Simulation summary

r2SCAN+rVV10 predicts that aluminum(100) grown on iron trigallide (001) has a minimum distance across the interface d_min of 2.41 Å and an interface dipole barrier of -0.04 eV.